Calculated properties

With r2SCAN+rVV10, we obtain for La2PI in R-3m a net spin moment of 0.00 μB per atom.
Calculations on MgGa2S4 in I-42m with r2SCAN+rVV10 yield a net spin moment of 0.00 μB per atom.
Calculations on ThAsS in P4/nmm with DFT (LDA) yield a net spin moment of 0.00 μB per atom.
With DFT-r2SCAN, we obtain for KCuO in I4/mmm a net spin moment of 0.00 μB per atom.
With DFT-r2SCAN, we obtain for BaYAgO3 in C2/m a net spin moment of 0.00 μB per atom.
With DFT-PBEsol, we obtain for Na3Au in Cmme a net spin moment of 0.00 μB per atom.
With r2SCAN+rVV10, we obtain for KSn2F5 in I4/mmm a net spin moment of 0.00 μB per atom.
Calculations on Mg2Ni in I4/mcm with DFT-r2SCAN yield a net spin moment of 0.00 μB per atom.
With DFT-r2SCAN, we obtain for HfTa15O35 in Pm a net spin moment of 0.00 μB per atom.
Calculations on phenakite-type Be2GeO4 with r2SCAN+rVV10 yield a net spin moment of 0.00 μB per atom.
With DFT-r2SCAN, we obtain for NH4GaBr2 in P1 a net spin moment of 0.00 μB per atom.
Calculations on AgPb2 in I4/mcm with DFT-r2SCAN yield a net spin moment of 0.00 μB per atom.
With DFT-r2SCAN, we obtain for SrTiN2 in I-42d a net spin moment of 0.00 μB per atom.
Calculations on KTa3Te6 in C2/m with optB86b-vdW yield a net spin moment of 0.00 μB per atom.
Calculations on NiPt3S4 in Cmmm with DFT-r2SCAN yield a net spin moment of 0.00 μB per atom.
Calculations on CuGaSeS in I2_12_12_1 with DFT-r2SCAN yield a net spin moment of 0.00 μB per atom.
With DFT-r2SCAN, we obtain for NaEr2Hg6 in P6/mmm (remark: 4f moments left out) a net spin moment of 0.00 μB per atom.
With DFT-r2SCAN, we obtain for ThO(CN2) in Cmcm a net spin moment of 0.00 μB per atom.
Calculations on Hf6NiSb2 in P-62m with DFT (LDA) yield a net spin moment of 0.00 μB per atom.
Calculations on BeSi2As2 in I4_1/amd with DFT-r2SCAN yield a net spin moment of 0.00 μB per atom.
With r2SCAN+rVV10, we obtain for GeI2 in Pnma a net spin moment of 0.00 μB per atom.
Calculations on CaCl2F8 in I422 with DFT-r2SCAN yield a net spin moment of 0.00 μB per atom.
With DFT-r2SCAN, we obtain for Y5C3H4 in R-3m (remark: the magnetic order is undecided) a net spin moment of 0.07 μB per atom.
Calculations on TiTcRuSb in P4mm with r2SCAN+rVV10 yield a net spin moment of 0.00 μB per atom.